Computed values

Within DFT (r2SCAN), Bi15ScNb16O64 (P1) is found to have a volume of 13.6 Å³/atom.
Within DFT (r2SCAN), the (2 2 1) surface of B2 TmIr is found to have a surface energy of 1.91 J/m2.
Within r2SCAN+rVV10, the (1 0 0) surface of LiTeBr4 (Cccm) is found to have a work function of 5.77 eV.
Within r2SCAN+U+rVV10, the (100) surface of Cu2CoO4 (Fd-3m) is found to have a work function of 6.05 eV.
Within r2SCANh, Ag15CuCd8Si8S32 (P1) is found to have an energy of formation of -0.61 eV/atom.
Within hybrid DFT (HSE06), BaBeS2 (I-42d) is found to have a calculated band gap of 3.09 eV.
The (0001) surface of Y2PdZn16 (R3m) was studied in DFT (r2SCAN), where its surface energy equals 1.17 J/m2.
alpha-NdB3O6 was studied in hybrid DFT (HSE06) (remark: 4f levels left out), where its calculated band gap equals 7.40 eV.